Simulation summary

Compound, Symmetry, Method, Remark, Formation energy [eV per atom], lab value
trigonal Ga3PAsSb, P3m1, PBE, -, -0.25, -
Zr3Cu4Pb2, P-62m, optB88-vdW, -, -0.05, -
monoclinic Ni2PI, Cm, LDA, doubtful: it includes the strain energy of another functional's geometry, -0.28, -
AgInTe2, I-42d, PBE, -, -0.30, formation enthalpy = -123 kJ/mol
orthorhombic Si2CGe, Pmc21, PBE, -, 0.19, -
tetragonal SrAg2Sn2, I4/mmm, SevenNet-0 (machine-learned potential), doubtful: it relaxed to a cell whose proportions differ from the given one's by over 8%, -0.39, -
monoclinic ordered WTiS2.5Te1.5, Cm, PBE+D3(BJ), -, -0.79, -
orthorhombic ordered In0.4Al0.6As, Imm2, PBEsol, -, -0.33, -